TASK run on VTi₂Si₃ [No. 38] finished: calculated band gap = 0.00 eV
HISS run on Ga₆ScY₂(10-10) surface [No. 191], d_slab = 6.3 Å finished: calculated band gap = 0.00 eV
sX-LDA run on Al₂LiNaSe₄ [No. 82] finished: calculated band gap = 3.42 eV
rVV10 run on Li2IrCl6 [R-3] finished: calculated band gap = 0.00 eV
DFT-HSE06 run on Y2TeS [P63/mmc] finished: calculated band gap = 0.00 eV
DFT-PBEsol run on CsCl-type MgPd finished: calculated band gap = 0.00 eV
DFT-HSE06 run on MgB [R-3m], (11-20) surface, 7.8 Å film finished: calculated band gap = 0.00 eV
HSEsol run on AlCo₃Nb₂(10-10) surface [No. 194], d_slab = 4.2 Å finished: calculated band gap = 0.00 eV
SG4 run on BiSn₆Ni(110) surface [No. 12], d_slab = 17.1 Å finished: calculated band gap = 0.00 eV
HSE12 run on RuPdGeSi [Pmn21], (100) surface, 9.4 Å film finished: calculated band gap = 0.00 eV
MS-PBEl run on Sn₄AuSb(110) surface [No. 15], d_slab = 11.4 Å finished: calculated band gap = 0.00 eV
HSEsol run on CrNa₂F₄(010) surface [No. 14], d_slab = 18.7 Å finished: calculated band gap = 3.29 eV